Simulation summary

When vanadium incorporated on the Hf sublattice (site 1 of 2) in ordered Hf0.5Ti0.5S1.25Se0.75 (P3m1) (1 in 8) is calculated with r²SCAN+D3(BJ)-ATM, the ΔE_sub is 2.43 eV.